DFT results

[CAM-B3LYP] Bi2 O5 S1 (#8), at 5 GPa: computed lowest direct bandgap = 7.255 eV
[HSE] Ag1 As2 In3 S2 (#115): computed lowest direct bandgap = 0.741 eV
[B1WC] sulfur(IV) oxide (#41), +2% uniaxial strain along [010], other dimensions held: computed lowest direct bandgap = 5.007 eV
[HSEsol] hcp argon: computed lowest direct bandgap = 10.19 eV; vs experiment: Ar (solid, Fm-3m): band gap 14.16 eV
[GW (G₀W₀@PBE)] Na1 O7 S2 Ta1 (#63): computed lowest direct bandgap = 4.778 eV, median optical transition energy = 10.40 eV
[r2SCAN0] ordered Ga0.875Al0.125S (#156), +1% biaxial strain in the (0001) plane: computed lowest direct bandgap = 3.525 eV
[HSE12s] lanthanum oxyorthosilicate (#15), -1.5% biaxial strain in the (001) plane: computed lowest direct bandgap = 5.804 eV, hole effective mass mh* harmonically averaged over directions = 2.113 m_e
[r2SCAN+D3(BJ)] C26H18Se2 (P-1) (remark: doubtful: the cell isn't fully relaxed): computed lowest direct bandgap = 2.086 eV
[SCAN] Ir4 P4 S1 Se3 (#146): computed lowest direct bandgap = 2.420 eV
[HSE] Cd2Zn2SSe3 (R3m): computed lowest direct bandgap = 1.620 eV
[r²SCAN] 87R-silicon carbide, +2.4% biaxial strain in the (11-20) plane, other dimensions held: computed lowest direct bandgap = 3.398 eV; vs experiment: unstrained SiC (cubic, F-43m): smallest direct gap 6.0 eV (300 K)
[HSE] Ge1 O10 Sc4 Si1 (#119), +3% shear strain between [110] and [001]: computed lowest direct bandgap = 4.604 eV, E_strained − E_unstrained = 3.214 meV/atom, shear stress τ = 2.674 GPa
[HSE] Be2 Hg3 S5 (#160): computed lowest direct bandgap = 1.032 eV
[HSE06+D3(BJ)] CSe2 (Cmce), at 3 GPa: computed lowest direct bandgap = 2.100 eV, hole effective mass mh* harmonically averaged over directions = 0.446 m_e
[HSE] 6H-Ba3SrTa2O9, +1.6% biaxial strain in the (0001) plane: computed lowest direct bandgap = 5.677 eV, E_strained − E_unstrained = 3.969 meV/atom, mean in-plane normal stress in the tension-positive convention = 2.663 GPa
[DD-RSH-CAM] Br1 Cs1 I6 (#166): computed lowest direct bandgap = 2.233 eV, median optical transition energy = 4.410 eV
[r²SCAN] Ga2 S2 Se1 Te1 Zn1 (#1), +1.6% uniaxial strain along [001], other dimensions held: computed lowest direct bandgap = 1.980 eV
[HISS] ordered Hf0.75Ti0.25S2, two-dimensional crystal, +1.5% biaxial strain in its plane: computed lowest direct bandgap = 2.147 eV
[HSE06@PBE] As1 Ca2 I1 (#156), +2.25% shear strain between [0001] and [1-100]: computed lowest direct bandgap = 2.794 eV
[HSE] Ga2 S7 Si2 (#12): computed lowest direct bandgap = 2.249 eV
[HSE06@PBE] Mo2 Se3 Te5 W2 (#156), -4.5% biaxial strain in the (0001) plane: computed lowest direct bandgap = 1.288 eV
[SCAN+rVV10] Ge1 O6 Sn2 Zn3 (#99), at 1 GPa: computed lowest direct bandgap = 2.130 eV
[HSE] ilmenite-type LN (#148), +1.8% shear strain between [1-100] and [0001]: computed lowest direct bandgap = 5.606 eV, E_strained − E_unstrained = 0.201 meV/atom, shear stress τ = 0.316 GPa; vs experiment: unstrained LiNbO3 (R3c): smallest direct gap 3.8 eV (single crystal, optical absorption)
[HSE] Ba2 H3 N3 Sr4 (#12), +1% biaxial strain in the (010) plane: computed lowest direct bandgap = 2.605 eV, E_strained − E_unstrained = 0.996 meV/atom, mean in-plane normal stress in the tension-positive convention = 0.761 GPa
[evGW0@PBEsol] H1 La1 Se1 (#187): computed lowest direct bandgap = 3.661 eV
[HSE] Ba1 Cd4 O6 Sr1 (#12): computed lowest direct bandgap = 2.311 eV
[LDA] Be2 S1 Te3 Zn2 (#160), +2.25% shear strain between [11-20] and [0001]: computed lowest direct bandgap = 0.696 eV
[HSE] Al1 Ga6 P1 Sb6 (#44), -1% biaxial strain in the (001) plane: computed lowest direct bandgap = 0.969 eV, hole effective mass mh* harmonically averaged over directions = 0.194 m_e, E_strained − E_unstrained = 1.733 meV/atom, mean in-plane normal stress in the tension-positive convention = -1.022 GPa
[HSE] Al4 Ga3 N1 P6 (#160): computed lowest direct bandgap = 0.661 eV
[GLLB-SC] chalcostibite copper antimony disulfide (#62), at 1.5 GPa: computed lowest direct bandgap = 2.171 eV; vs experiment: CuSbS2 (Pnma) at ambient pressure: smallest direct gap 1.6 eV (300 K, optical absorption)
[HSE] Al2 Ba1 O8 Ti2 (#147): computed lowest direct bandgap = 6.553 eV, hole effective mass mh* harmonically averaged over directions = 3.755 m_e
[DD-r2SCANH] wurtzite cadmium selenide, +2.25% shear strain between [0001] and [11-20]: computed lowest direct bandgap = 1.893 eV; vs experiment: unstrained CdSe (wurtzite, P63mc): band gap 1.73 eV